Task: estimate the r²SCAN result for SrIrZnSn [R3m].
Answer: V_zz at the Sr nucleus -7.58 ×10²¹ V/m², electric field gradient asymmetry η at the strontium nucleus 0.00, magnitude of the Sr quadrupole coupling constant 55.9 MHz, Sr NQR frequency ν_NQR (highest line) 9.31 MHz, V_zz at the Zn nucleus 10.9 ×10²¹ V/m² and electric field gradient asymmetry η at the zinc nucleus 0.00

Task: estimate the r²SCAN result for monoclinic In4K14O13 [P2_1/c].
Answer: occupation n_3p per K atom 6.0, VBM-referenced center of mass of the occupied K 3p partial DOS -12.62 eV, occupation n_5s per In atom 0.7, VBM-referenced center of mass of the occupied In 5s partial DOS -4.94 eV, occupation n_5p per In atom 0.9 and VBM-referenced center of mass of the occupied In 5p partial DOS -1.72 eV

Task: estimate the r2SCAN+U result for Ni5FeO4(BO3)2 [Pmc21].
Answer: c-axis hole mass m_h,c 0.92 m₀ and effective mass of holes in the a direction 7.0 m₀

Q: What does HSE give for monoclinic InMgKCl4 [P2_1/m]?
A: The theoretical bandgap energy is 4.65 eV.

Q: What does HSE give for triclinic NiFe2V3P6O24 [P1]?
A: The theoretical minimum direct band gap is 1.35 eV.

Q: What does r²SCAN give for tetragonal RhTa4Si [P4/mcc]?
A: The unscreened plasma frequency is 2.47 eV, the square root of the mean-square Fermi velocity is 1.93 ×10⁵ m/s, the electrical resistivity times electron MFP is 17.8 ×10⁻¹⁶ Ω m², the smallest principal plasma frequency is 2.27 eV, the maximum Drude plasma frequency is 2.84 eV and the ρλ along the most favorable axis is 15.6 ×10⁻¹⁶ Ω m².

Q: What does r²SCAN give for monoclinic Y2SrF8 [C2/m]?
A: The hole mass along an axis tilted 15° from [10−1] is 3.7 m₀, the m_h* (∥ b) is 12 m₀ and the hole mass along an axis tilted 13° from [101] is 18 m₀.

Q: What does r²SCAN give for tetragonal Ru2NbTaLi2Si2 [P-4m2]?
A: The E_g (r2SCAN, no SOC) is 0.49 eV.

Q: What does r²SCAN give for rhombohedral Sn2Au3Ca2 [R-3m] (remark: metallic, and in good metals electrons carry most of the heat)?
A: The Pugh ratio (K/G) is 2.53, the longitudinal speed of sound is 3.27 km s⁻¹, the transverse elastic wave velocity v_t is 1.66 km s⁻¹, the mean acoustic wave velocity is 1.86 km s⁻¹, the Debye temperature is 195 K and the theoretical minimum κ_L is 0.46 W/(m·K).

Task: estimate the r2SCAN+rVV10 result for trigonal SrTlSbI6 [P312].
Answer: hull distance 47 meV per atom, atomisation energy per atom 2.69 eV/atom, density 4.78 g/cm³ and energy of formation including the spin-orbit interaction -0.901 eV/atom

Task: estimate the r2SCAN+U result for trigonal Mn2CaFr3F9 [P-3m1].
Answer: AFM ordering temperature (T_N) 14 K, magnetic transition temperature from mean-field theory (MFT) 32 K, Curie-Weiss temperature θ_CW -33 K, magnon band width 3.3 meV, spin-wave velocity along the fastest direction 1.3 km s⁻¹ and spin-wave velocity along the slowest direction 0.33 km s⁻¹

Task: estimate the HSE result for LaNiPdSnSb [P4/nmm].
Answer: theoretical electronic band gap E_g with SOC included 0.00 eV